Q: What does rev-vdW-DF2//r2SCAN+rVV10 give for a neutral Be atom on Ga's site in clean (110) face of GaP (1.25 nm² cell) (remark: r2SCAN+rVV10 missed its lab check)?
A: The segregation energy, 6th atomic layer → first (top) atomic layer (negative = favourable) is 0.22 eV, the ΔE_seg from layer 6 to layer 2, negative when the atom prefers layer 2 is 0.14 eV, the E(layer 3) − E(layer 6) is 0.00 eV and the E_seg, 6th → 4th layer (negative if favorable) is -0.01 eV.